Simulation summary

PBE+D3(BJ) gives β-Si3N4 (P63/m before relaxation) (remark: doubtful: it includes the strain energy of another functional's geometry) an E − E(P31c) of -3.99 meV per atom.

DFT-r2SCAN predicts that spinel Sn3N4 (space group Fd-3m) (remark: doubtful: it includes the strain energy of another functional's geometry) has an E − E(P31c) of -135.2 meV per atom.

DFT-r2SCAN predicts that Ge3N4 (space group I-43d) has an E − E(P31c) of 57.05 meV per atom.